Computed values

crystal & space group & functional & remark & enthalpy of mixing ΔH_mix from the I-4m2 end members CdHg4Se4Te and CdHg4S4Te [meV per atom] \\
\hline
Cd2Hg8Se3S5Te2 & C2, #5 & MS1 & doubtful: it includes the strain energy of another functional's geometry & 12.42 \\